Calculated properties

compound, space group, functional, result
TlCuI2Br6, P-1, r2SCAN+rVV10, VBM-referenced center of mass of the occupied I 5p partial DOS -2.61 eV; Br 4p PDOS per atom integrated over occupied states 5.3; VBM-referenced center of mass of the occupied Br 4p partial DOS -2.53 eV
Zr5Si3S, P63/mcm, r2SCAN, EFG tensor eigenvalue Vzz for Si 3.54 ×10²¹ V/m²; ηQ(Si) 0.39; EFG tensor eigenvalue Vzz for S -2.90 ×10²¹ V/m²; ηQ(S) 0.00; S quadrupolar coupling constant CQ (absolute value) 4.87 MHz; highest zero-field quadrupole resonance frequency of the S nuclei 2.44 MHz
SrCrO5As, C2/c, r2SCAN+U shifted to the HSE06 gap, zero-frequency electronic refractive index 1.89; high-frequency dielectric constant 3.58; n at 589 nm 1.93; long-wavelength Δn 0.155; double refraction for 589 nm light 0.171; Vd 29
Pt6NiCo, P4/mmm, r2SCAN, Drude plasma energy ħΩ_p 5.88 eV; rms Fermi velocity ⟨v_F²⟩^(1/2) 4.05 ×10⁵ m/s; ρλ 6.86 ×10⁻¹⁶ Ω m²; lowest Drude plasma frequency 5.73 eV; largest principal value of ωp 5.96 eV; ρ × λ (best axis) 6.62 ×10⁻¹⁶ Ω m²